Simulation summary

Within r2SCAN, interstitial W (W_i) diffusion in NNb (space group #187) (remark: not checked against measurements; a lower path may be missing) is found to have a migration energy along [001] of 2.28 eV, an Em (3D) of 2.59 eV and a transition-state solution energy of W, highest saddle, vs. elemental bulk W of 14.78 eV.